Computed values

At the transition-state theory on optB88-vdW//r2SCAN+rVV10 level, the reaction O-H* + hexyne → O-(hexyne·H)* (hexyne = 3-hexyne) on H/O/TiN(111) with a full O layer on the next-layer N sites and an H:O ratio of 1:3, H sitting on O (at a gas pressure of 10 Pa, in a 0.93 nm² simulation cell) (remark: r2SCAN+rVV10 missed its lab check on sticking probabilities; a higher saddle may lie on the way; its electronic state is in doubt; the product can fall back, so it assumes a further step that takes 1 s) shows a log10 of the net rate per site in s⁻¹, ignoring competing reactions (150 °C) of 0.7, a log10 of the net rate per site in s⁻¹, ignoring competing reactions (250 °C) of -1.7, a log10 of the net rate per site in s⁻¹, ignoring competing reactions (350 °C) of -3.8 and a log10 of the net rate per site in s⁻¹, ignoring competing reactions (450 °C) of -5.3. At the HISS level, interstitial H near the interface of amorphous HfO2 on amorphous SiO2 (5.5 Å into the amorphous HfO2 from interface 2, bonded to 1 O at charge +2, bonded to 3 Hf at charge -1) (remark: one site in one model; the glass itself may hold the carrier; a charge may be bound only by the small cell; the same calculation in HSE06 missed its lab check) shows a transition level above valence band of amorphous HfO2 (+2/+1) of 0.13 eV. According to ωB97M-V/SMD//B3LYP-D4 with no outer waters, the aqueous [MoO3Cl2(H2O)]²⁻ ion (dist. oct., spin mult. 1) has an intrinsic atomic orbital charge on Mo of 1.69 e, a mean intrinsic atomic orbital charge per Cl ligand of -0.73 e, a mean intrinsic atomic orbital charge per oxo ligand of -0.77 e, an intrinsic atomic orbital charge on the water ligand of 0.07 e and an intrinsic atomic orbital charge on the most positive H of 0.410 e. According to harmonic transition-state theory on r2SCAN+rVV10//rev-vdW-DF2, CHNH2* dissociation to CHNH* + H* on the CoSi(100) surface exposing both Co and Si (remark: the same calculation in rev-vdW-DF2 missed its lab check on barriers; the slab's lower magnetic state isn't used) has a log10 of the forward rate constant in s⁻¹ (200 °C) of 2.4, a log10 of the forward rate constant in s⁻¹ (300 °C) of 4.3, a log10 of the forward rate constant in s⁻¹ (400 °C) of 5.6 and a log10 of the backward rate constant in s⁻¹ (300 °C, per site at unit coverages) of 5.4.